Computed values

Compound, Symmetry, Theory, Result
monoclinic Ge2MgNa4Se6, No. 5, r²SCAN, shear modulus 19.9 GPa; Young's modulus 48.8 GPa; Poisson ratio 0.23; density 3.87 g/cm³; hydrostatic bulk modulus 29.9 GPa; universal anisotropy index 0.14
orthorhombic La2Y, No. 71, r²SCAN, mean Bader charge (La) -0.11 e; mean Bader charge (Y) 0.22 e
tetragonal BeCdSe2, No. 122, r²SCAN, field gradient Vzz (Cd) 5.23 ×10²¹ V/m²; field gradient's asymmetry (Cd) 0.00; field gradient Vzz (Be) -0.041 ×10²¹ V/m²; field gradient's asymmetry (Be) 0.00; quadrupole coupling size (Be) 0.053 MHz; highest NQR line (Be) 0.026 MHz
monoclinic Mg14TiY, No. 6, r²SCAN, energy of formation 0.03 eV per atom
monoclinic Cl6K3Np, No. 14, r2SCAN+rVV10, calculated least direct gap 1.90 eV; calculated band gap with spin-orbit coupling 1.75 eV
orthorhombic Ga5Pt2Sr, No. 71, r²SCAN, absorption of a small sphere in water (400 to 700 nm) 17 μm²/μm³; absorption of a small sphere in water (700 to 1350 nm) 4.1 μm²/μm³
C24H28Ni2, P-1, r2SCAN+rVV10, volume 8.6 Å³ per atom
orthorhombic GeLaPd4, No. 65, r²SCAN, bulk modulus 137 GPa
monoclinic AuNiY, No. 12, r²SCAN, mean Bader basin volume (Y) 15.1 Å³; mean Bader basin volume (Ni) 16.4 Å³; mean Bader basin volume (Au) 24.5 Å³
hexagonal Au2U, No. 191, r²SCAN, resistivity times mean free path along worst axis 42.0 ×10⁻¹⁶ Ω m²
trigonal Br6KPbV, No. 163, r2SCAN+U+rVV10, energy above hull 45 meV/atom; density 4.26 g/cm³; formation energy with spin-orbit coupling -1.191 eV/atom
tetragonal ordered Ba0.2Sr0.8NbO3, No. 123, r²SCAN, daylight through a 10 nm film 97 %; width of hyperbolic range 0.00 eV; mean interband ε2 from 800 to 2500 nm 0.24
Bi6SeO12, R-3, r²SCAN, electron mass (in the ab plane) 3.9 m_e; electron mass (along c) 0.51 m_e
Mg6Bi3Sb, Cmc21, r2SCAN shifted to the HSE06 gap with spin–orbit coupling, calculated onset above band gap 0.00 eV; onset of direct absorption at 10 per μm 1.59 eV; direct absorption at 589 nm 26 per μm; efficiency of an ideal solar cell 0.5 μm thick by direct absorption 8.3 %
monoclinic vanadyl difluoride (VOF2), No. 3, r2SCAN+U, Neel temperature 13 K; mean field temperature 23 K; Curie Weiss temperature -7.4 K; magnon bandwidth 17 meV; fastest magnon speed 3.6 km/s; slowest magnon speed 1.0 km/s
triclinic OsC6N4H8Cl4, No. 2, r2SCAN+rVV10, energy above hull 229 meV/atom; cohesive energy 4.48 eV/atom; density 2.80 g/cm³; formation energy with spin-orbit coupling -0.222 eV/atom